First-principles data

compound, symmetry, system, method, remark, work function [eV]
Ni1 P1 Ta1, Pnma, "(010) face, thickness t = 5.3 Å", HISS+SOC, -, 4.61
Au4 Pd3 Y1, Immm, "(010) face, thickness t = 10.3 Å", DFT (r2SCAN), -, 4.41
Hf1 N1 Zr2, Immm, "(100) face, thickness t = 9.9 Å", DFT (r2SCAN), -, 2.81
Co2 Mo1 Ti3, P4/mmm, "(101) face, thickness t = 11.4 Å", HISS, -, 3.92
Ag1 Zn4, Immm, "(001) face, thickness t = 13.6 Å", DFT (PBEsol), -, 4.19
Ag2 Ge1 Sr2, -, "(010)-oriented film, ~12 Å thick, indexed on the ordered crystal's axes, outermost Ag replaced by Zn", DFT (r2SCAN), -, 2.86
Ta2AuAl, P4mm, "(110) surface, 10.1 Å film", TASK, -, 4.15
MgScZr2, P4mm, "(110) surface, 6.7 Å film", hybrid DFT (HSE06), -, 3.45
V2W, P-3m1, "(10-10) surface, 3.7 Å film", DFT (r2SCAN), -, 4.28
Mg2PdAl, P63/mmc, "(11-20) surface, 10.9 Å film", DFT (r2SCAN), -, 4.24
As2 Bi2 Hf3 Zr1, P3m1, "(11-20) face, thickness t = 5.9 Å", DFT (r2SCAN), -, 4.07
S4 Sc1 Y4, I4/m, "(101) face, thickness t = 9.1 Å", r2SCAN+SOC, -, 2.88
Ti4N3, I4/mmm, "(100) surface, 10.4 Å film", N12, -, 2.84
Au1 Bi2 Y1, -, "(101)-oriented film, thickness ≈ 8 Å, indexed as {112} in the underlying tetragonal cell, P substituted for the outermost Bi", DFT (r2SCAN), -, 4.18
Ag2 Br6 Tc1, -, "Mg-for-Ag substitution in a sheet, 1 out of 8", HSE12s, -, 6.70
Pt2Ni, I4/mmm, "(100) surface, 4.1 Å film", DFT (r2SCAN), -, 4.83
B19 TiPd, -, "(100) face, thickness t = 13.6 Å", HSE12s, -, 4.04
Co3Al4, R-3m, "(10-11) surface, 6.8 Å film", DFT (r2SCAN), -, 4.06
Ni3 Rb2 S4, Fmmm, "(110) face, thickness t = 10.0 Å", DFT (r2SCAN), -, 3.91
C1 Mo2 N2 Ta1, P-6m2, "(11-20) face, thickness t = 8.7 Å", optB88-vdW, -, 4.75
C1 Sb2 Ti6, Fm-3m, "(111) face, thickness t = 4.8 Å", DFT (PBEsol), -, 4.12
Mo1 Nb5, Cmmm, "(010) face, thickness t = 6.8 Å", SG4, -, 4.53
BaAg, -, "(010) film, about 10 Å thick", optB88-vdW, -, 1.80
P2 Pt5, C2/c, "(001) face, thickness t = 11.0 Å", DFT (r2SCAN), -, 4.83
As1 Ni2 Sn1, Pmmn, "(001) face, thickness t = 19.5 Å", hybrid DFT (HSE06), -, 4.41
La3 Ru1 Te1, C2/m, "(010) face, thickness t = 6.5 Å", DFT (r2SCAN), -, 2.71
Ni2 Ta1 Te3, -, "Mn-for-Ni substitution (9-fold site) in a sheet, 1 out of 12", DFT (PBEsol), doubtful: the result may have an error that comes from the set-up or the analysis, 4.52
Cr1 Hf1 Si1, Pnma, "(100) face, thickness t = 13.3 Å", BLYP, -, 3.10
Au1 In3 Sr2, Cm, "(010) face, thickness t = 7.3 Å", DFT (r2SCAN), -, 3.56
Ir1 Ni3 Se8, -, "neutral Se monovacancy (next to 3 Ni) in a sheet, calculated in a cell of 36 atoms", HISS, doubtful, 5.91
Co1 Ni4, I4/m, "(001) face, thickness t = 3.5 Å", PBEsol+SOC, -, 5.03
Al1 Ba2, C2/m, "(010) face, thickness t = 4.5 Å", vdW-DF2, -, 2.57